Simulation summary

| formula | symmetry | case | functional | N(E) within ~0.4 eV of E<sub>F</sub> [states/eV per atom] |
|---|---|---|---|---|
| Ca<sub>3</sub>N<sub>3</sub>Ni<sub>4</sub>Si<sub>4</sub> | #139 | silicon-site aluminum (Al<sub>Si</sub>) (site 1 of 2), 12.5% Al doping | GGA-PBEsol | 0.261 |